Simulation summary

Compound	Space group	System	Method	Remark	Result
isolated Ir atom dissolved in borosilicate glass (B/Si = 4/15)	-	defect charge 0, energetically preferred site of each cell, arithmetic mean over cells	PBEsol on r²SCAN geometries	not checked against measurements; the glass is a bond-switching model	solution energy referenced to bulk Ir 5.29 eV; solution energy relative to a free iridium atom -3.08 eV
RhSi	Pnma, orthorhombic	Nb on the Si site, Δμ_i ≤ 0 and vacancy E_f ≥ 0 as the only bounds on the rich limits, no limits from other compounds	optB86b-vdW on r²SCAN geometries	not checked against measurements	defect formation energy of dissolved Nb, Rh-rich chemical potentials, bulk Nb reference 0.71 eV; defect formation energy of dissolved Nb, Si-rich chemical potentials, bulk Nb reference 2.28 eV
an extra Mo atom in amorphous sp²-bonded BN	-	charge +2, Fermi level at mid-gap, mean over cells' lowest sites	r²SCAN+rVV10 on r²SCAN geometries	not checked against measurements; the glass is a bond-switching model; the glass settled further in some cells	solution energy referenced to bulk Mo 3.07 eV; solution energy relative to a free molybdenum atom -2.91 eV
NbAl₃	I4/mmm, tetragonal	Ga on the Nb site, Δμ_i ≤ 0 and vacancy E_f ≥ 0 as the only bounds on the rich limits, no limits from other compounds	RPBE on r²SCAN geometries	not checked against measurements	defect formation energy of dissolved Ga, Nb-rich chemical potentials, bulk Ga reference 3.23 eV; defect formation energy of dissolved Ga, Al-rich chemical potentials, bulk Ga reference 1.56 eV
TiAl₃	I4/mmm, tetragonal	Br bound to the Al vacancy, lowest-energy V_Al site, Br coordination: 4 Ti + 8 Al, incl. E_f(V_Al), μ_Br from HBr with H₂ released, μ_Al from pure Al	PBEsol on rescaled r²SCAN geometries	not checked against measurements	heat of solution without zero-point correction 1.98 eV; solution energy E_sol with r²SCAN ZPE 1.98 eV
MgAl₂O₄ glass	-	one Ne atom, at the minimum-energy site of one simulation cell, centre 2.65 Å from the closest atom of the guest-free glass, closest contact Ne···O = 2.70 Å	PBE0-D3(BJ) on r²SCAN+rVV10 geometries	not checked against measurements; a learned potential made the glass	E_sol (vs. free gas, < 0 if bound) 0.11 eV
NiAl	Pm3̄m, cubic	La on the Al site, Δμ_i ≤ 0 and vacancy E_f ≥ 0 as the only bounds on the rich limits, no limits from other compounds	PBEsol on r²SCAN geometries	not checked against measurements	defect formation energy of dissolved La, Ni-rich chemical potentials, bulk La reference 2.37 eV; defect formation energy of dissolved La, Al-rich chemical potentials, bulk La reference 3.48 eV
Ni₂Al₃	P3̄m1, trigonal	B bound to the Ni vacancy, 8 Al and 3 Ni around B, counting Ni vacancy formation relative to pure Ni, B supplied by B₂H₆ with loss of H₂	r²SCAN+rVV10 on rescaled r²SCAN geometries	not checked against measurements	heat of solution without zero-point correction 2.51 eV; solution energy E_sol with r²SCAN ZPE 2.12 eV
Nb₄N₃	I4/mmm, tetragonal	Ta on the Nb site, lowest-energy inequivalent site	DFT-r2SCAN	not checked against measurements	defect formation energy of dissolved Ta, chemical potentials fixed by bulk Ta and bulk Nb 0.06 eV
Ta₄N₅	I4/m, tetragonal	Rh on the N site, lowest-energy inequivalent site	DFT-r2SCAN	not checked against measurements	dissolution energy of Rh with bulk Rh and N₂ as reference states 3.30 eV
Ti₅Si₃	P6₃/mcm, hexagonal	La on the Si site, Δμ_i ≤ 0 and vacancy E_f ≥ 0 as the only bounds on the rich limits, no limits from other compounds	DFT-r2SCAN	not checked against measurements	defect formation energy of dissolved La, Ti-rich chemical potentials, bulk La reference 3.44 eV; defect formation energy of dissolved La, Si-rich chemical potentials, bulk La reference 5.61 eV
amorphous TiSi2O6	-	one Ne atom, at one cell's lowest site, centred 3.03 Å from the nearest atom of the undisturbed glass, closest contact Ne to O 3.03 Å	PBE0-D3(BJ) on r²SCAN+rVV10 geometries	not checked against measurements; a learned potential made the glass	E_sol (vs. free gas, < 0 if bound) -0.10 eV
MoN	Pnma	interstitial B, most stable site, B taken from α-rhombohedral B	RPBE on rescaled r²SCAN geometries	not checked against measurements; the defect's cell may have distorted, which slightly raises its energy	heat of solution without zero-point correction 3.14 eV
added Nb atom in a-SiN:H (H content 20 at.%)	-	q = +2 e, Fermi level in mid-gap, arithmetic mean over the global-minimum sites of the cells	DD-PBE0 on r²SCAN geometries	not checked against measurements; the glass is a bond-switching model	solution energy relative to a free niobium atom -3.98 eV
Ta2C	P-3m1	Be on C's site	DFT-r2SCAN	not checked against measurements	heat of solution of beryllium (references: bulk Be, diamond-phase carbon) 3.42 eV
Ni2Si	Pnma	Pd on Si's site	RPBE on r²SCAN geometries	not checked against measurements	defect formation energy of dissolved Pd, chemical potentials fixed by bulk Pd and bulk Si 1.68 eV
MoSi2	I4/mmm	Ir on Si's site	DFT-r2SCAN	not checked against measurements; may not be converged with the cell's size	defect formation energy of dissolved Ir, chemical potentials fixed by bulk Ir and bulk Si 3.18 eV
an extra Au atom in amorphous SiO2	-	charge -1, Fermi level at mid-gap, mean over cells' lowest sites	HSE06 on r²SCAN geometries	not checked against measurements; a learned potential made the glass	solution energy relative to a free gold atom 1.43 eV
added La atom in a-Si₄O₅N₂	-	q = +2 e, Fermi level in mid-gap, arithmetic mean over the global-minimum sites of the cells	r²SCAN+rVV10 on r²SCAN geometries	not checked against measurements; a learned potential made the glass; charge or spin leaves the guest in some cells	solution energy referenced to bulk La -1.46 eV; solution energy relative to a free lanthanum atom -5.67 eV
Ta₅N₆	P6₃/mcm, hexagonal	In at an interstitial site	PBEsol on r²SCAN geometries	not checked against measurements; it pushes an atom of Ta off its site	solution energy of In relative to bulk In 4.77 eV
Mo3Si	Pm-3n	K on Mo's site	DFT-r2SCAN	not checked against measurements	defect formation energy of dissolved K, chemical potentials fixed by bulk K and bulk Mo 6.65 eV
Mo₃Al	Pm3̄n, cubic	Cu on the Mo site	DFT-r2SCAN	not checked against measurements	defect formation energy of dissolved Cu, chemical potentials fixed by bulk Cu and bulk Mo 1.81 eV
CoTi	Pm3̄m, cubic	C bound to the Co vacancy, relative to the vacancy-free host, C adjacent to 2 Co and 4 Ti, CH₄ as C source and H₂ as by-product, pure Co as reservoir for the removed Co	PBEsol on rescaled r²SCAN geometries	not checked against measurements; run without spin, though r2SCAN and PBEsol would make the crystal ferromagnetic; a site further from the vacancy may bind it more	heat of solution without zero-point correction 1.78 eV; solution energy E_sol with r²SCAN ZPE 1.25 eV
RhAl	Pm-3m	Na on Al's site, rich limits set by the pure elements or spontaneous vacancies, ignoring other compounds	RPBE on r²SCAN geometries	not checked against measurements	defect formation energy of dissolved Na, Rh-rich chemical potentials, bulk Na reference 0.44 eV; defect formation energy of dissolved Na, Al-rich chemical potentials, bulk Na reference 2.03 eV
MoP	P6̄m2, hexagonal	O bound to the P vacancy, O coordinated by 3 Mo, vacancy formation energy included, O from H₂O releasing H₂, removed P referenced to elemental P	r²SCAN+rVV10 on rescaled r²SCAN geometries	not checked against measurements	heat of solution without zero-point correction 3.17 eV; solution energy E_sol with r²SCAN ZPE 2.94 eV
VN	P6̄m2, hexagonal	Ti at an interstitial site	DFT-r2SCAN	not checked against measurements; it pushes an atom of V off its site	solution energy of Ti relative to bulk Ti 8.90 eV
TiC	Fm3̄m, cubic	Bi on the Ti site, Δμ_i ≤ 0 and vacancy E_f ≥ 0 as the only bounds on the rich limits, no limits from other compounds	PBEsol on r²SCAN geometries	not checked against measurements	defect formation energy of dissolved Bi, Ti-rich chemical potentials, bulk Bi reference 8.36 eV; defect formation energy of dissolved Bi, C-rich chemical potentials, bulk Bi reference 7.69 eV
single Ni impurity atom in glassy SiO₂ with 1 OH group to 6 Si	-	q = -1 e, Fermi level in mid-gap, arithmetic mean over the global-minimum sites of the cells	DD-PBE0 on r²SCAN geometries	not checked against measurements; the glass is a bond-switching model; the glass settled further in some cells	solution energy relative to a free nickel atom 1.51 eV
an extra Rh atom in amorphous ZrSiO4	-	charge 0, mean over cells' lowest sites	PBEsol on r²SCAN geometries	not checked against measurements; a learned potential made the glass	solution energy referenced to bulk Rh 2.82 eV; solution energy relative to a free rhodium atom -3.85 eV
one excess In atom in hydrogenated a-SiCN at 21 at.% H	-	q = +2 e, Fermi level in mid-gap, arithmetic mean over the global-minimum sites of the cells	DD-PBE0 on r²SCAN geometries	not checked against measurements; the glass is a bond-switching model; the guest binds to a flaw of the glass in some cells; the glass settled further in some cells; charge or spin leaves the guest in some cells	solution energy relative to a free indium atom 0.93 eV
IrSi	Pnma, orthorhombic	Os on the Ir site, Δμ_i ≤ 0 and vacancy E_f ≥ 0 as the only bounds on the rich limits, no limits from other compounds	RPBE on r²SCAN geometries	not checked against measurements	defect formation energy of dissolved Os, Ir-rich chemical potentials, bulk Os reference 0.93 eV; defect formation energy of dissolved Os, Si-rich chemical potentials, bulk Os reference -0.40 eV
Ti₂AlC	P6₃/mmc, hexagonal	Cr on the Al site	DFT-r2SCAN	not checked against measurements	defect formation energy of dissolved Cr, chemical potentials fixed by bulk Cr and bulk Al 1.91 eV